Calculations on orthorhombic Hf3TaSiGe (Aem2) with PET-MAD-S 1.6 (machine-learned potential) yield a bulk modulus of 139 GPa.

With SevenNet-l3i5 (machine-learned potential), we obtain for tetragonal intermetallic NbW5Ga2 (P-4m2) a bulk modulus of 239 GPa.

With DFT-PBEsol, we obtain for rhombohedral FrOsF6 (francium osmium fluoride) (R-3) a bulk modulus of 8 GPa.

Calculations on Ba3Cu6Si2Ge (C2/m) with DFT-r2SCAN yield a bulk modulus of 62 GPa.

Calculations on rhombohedral intermetallic Co2PdNi2 (R-3m) with PET-OMat-S (machine-learned potential) yield a bulk modulus of 191 GPa.

Calculations on tetragonal Zr2MoGe2 (zirconium molybdenum germanide) (P4/mbm) with PET-OMat-S (machine-learned potential) yield a bulk modulus of 147 GPa.

Calculations on ReMoAu10 (Imm2) with PET-OMat-S (machine-learned potential) yield a bulk modulus of 154 GPa.

Calculations on Hf3Pt2NiAl3 (P-62m) with MACE-MPA-0 (machine-learned potential) yield a bulk modulus of 163 GPa.

Calculations on orthorhombic Co4ZrNbGe4 (cobalt zirconium niobium germanide) (Cmmm) with DFT-r2SCAN yield a bulk modulus of 185 GPa.

With MACE-MPA-0 (machine-learned potential), we obtain for tetragonal intermetallic Co4NiAl5 (P4/mmm) a bulk modulus of 185 GPa.

Calculations on orthorhombic ordered Cd0.75Zn0.25S0.25Se0.75 (Amm2) with Stillinger-Weber (force field) yield a bulk modulus of 60 GPa.

Calculations on trigonal intermetallic Co10NiCu (P3m1) with DFT-PBEsol yield a bulk modulus of 234 GPa.

With SevenNet-l3i5 (machine-learned potential), we obtain for ZrTi2Fe3 (P4/mmm) a bulk modulus of 163 GPa.

Calculations on tetragonal Y2SiSe (I4_1/amd) with DFT-PBEsol yield a bulk modulus of 77 GPa.

Calculations on CaY2Ru (P4/mmm) with DFT-PBEsol yield a bulk modulus of 49 GPa.

Calculations on orthorhombic intermetallic TaAu5 (Amm2) with PET-OMAD-S (machine-learned potential) yield a bulk modulus of 180 GPa.

Calculations on monoclinic ordered LiBa0.5Sr0.5P (C2/m) with SevenNet-0 (machine-learned potential) yield a bulk modulus of 47 GPa.

Calculations on rhombohedral HfTa3Sb4 (hafnium tantalum antimonide) (R3) with DFT-r2SCAN yield a bulk modulus of 145 GPa.

Calculations on triclinic Al3Ga3P5As (P1) with DFT-PBEsol yield a bulk modulus of 83 GPa.

Calculations on Hf3Zr4TiN8 (P3m1) with PET-OMAD-S (machine-learned potential) yield a bulk modulus of 239 GPa.

Calculations on orthorhombic Ge7C (Pmm2) with DFT-PBEsol yield a bulk modulus of 81 GPa.

With PET-OMAD-S (machine-learned potential), we obtain for tetragonal intermetallic Nb5Ru3 (P4/mmm) a bulk modulus of 214 GPa.

With PET-OMat-S+D3(BJ) (machine-learned potential), we obtain for trigonal ordered InP0.5As0.25Sb0.25 (P3m1) a bulk modulus of 52 GPa.

Calculations on monoclinic SnGe8C (Cm) with DFT-PBEsol yield a bulk modulus of 73 GPa.

Calculations on monoclinic intermetallic Ca4Zn3Cu3Al2 (Pm) with PET-MAD-S 1.6 (machine-learned potential) yield a bulk modulus of 56 GPa.

Calculations on tetragonal intermetallic AgCuIn4 (P4/mmm) with DFT-HSE06 yield a bulk modulus of 54 GPa.

Calculations on orthorhombic intermetallic Co4Ni3Pt3 (Cmmm) with DFT-r2SCAN yield a bulk modulus of 226 GPa.

Calculations on trigonal InNO2 (P3_121) with DFT-r2SCAN yield a bulk modulus of 22 GPa.

With DFT-r2SCAN, we obtain for monoclinic ordered Mg0.5Zn0.5S (Cm) a bulk modulus of 69 GPa.

With DFT-r2SCAN, we obtain for monoclinic intermetallic FePd2Pt2 (Cm) a bulk modulus of 213 GPa.

Calculations on monoclinic K2N2Cl (C2/m) with PET-MAD-S 1.6 (machine-learned potential) yield a bulk modulus of 19 GPa.

With DFT-PBEsol, we obtain for orthorhombic ordered Hf0.5Ti1.5NiSi2 (Amm2) a bulk modulus of 172 GPa.